ScZrNi₁₀ (space group Pmmm, no. 47)
functional: DFT (r2SCAN)
net magnetization: 0.3 μB per atom